* α-quartz SiO2 in P3221, B on Si's site next to C on Si's site, charge 0, C1 symmetry, local vibrational mode: the 2nd highest of 6: HSE06 at r2SCAN's lattice (remark: its lab check passed, but had no case like this) harmonic wavenumber 1392 cm-1
* clean Si(001)-2×1, band of the twist of SiH2 bonded to two Si (mixed with the motion of the slab's own bonds; one mode per cell) at the reacting site after the step SiH2(g) → SiH2* (at the two atoms of one dimer (bare Si and bare Si)), 2.4 nm² cell: PBEsol (remark: the product may have lower forms) harmonic wavenumber 524 cm-1